Computed values

α-cristobalite SiO2(101) with 4.9 Si-CH3 per nm², surface O atom (bonded to 2 Si, and to Al of the adsorbate; 1.5 Å below the adsorbate-free surface's top heavy atom) beside intact adsorbed AlMe2Cl, coverage 0.61 per nm²; r2SCAN+rVV10; bond length d(O-Si): 1.69 Å; d(O–Al_ads): 2.08 Å